First-principles data

According to MACE-MPA-0 (machine-learned potential), AlCoIr2Y2 (C2/m) has a bulk modulus B of 137 GPa. At the PET-OMAD-S (machine-learned potential) level, P-site Si (Si_P) (site 1 of 4) in ordered InP0.5As0.5 (R3m) (sublattice concentration 1/12) shows a ΔE_sub of 1.33 eV. At the OFR2 level, AuPd2(001) (C2/c) (4.6 Å slab) shows a work function φ of 5.35 eV. At the optB88-vdW level, ordered Sn0.5Ge0.25Si0.25(100) (Ama2) (hydrogen-terminated film, 8.5 Å thick) shows a calculated E_gap of 0.90 eV.